Computed values

crystal	symmetry	system	functional	result
GaSb-I	-	Si–vacancy defect pair (Si_Sb–v_Sb), charge +2, Cs symmetry, local vibrational mode: the 3rd highest of 3, mainly a stretch of Ga-Si	HSE06 at r²SCAN's lattice	ω_harm (64-site cell, 1 k-point) 323 cm⁻¹
BN	F-43m	S on N's site next to interstitial H, charge 0, C3v symmetry, local vibrational mode: the 2nd highest of 2, a bend or wag of H across its bond to B, 2-fold degenerate	r2SCAN	harmonic vibrational wavenumber 1909 cm⁻¹; harmonic vibrational frequency ω calculated with the smaller number of displacements used for comparing DFT functionals 1912 cm⁻¹; harmonic vibrational frequency of the deuterated defect (H → D) 1399 cm⁻¹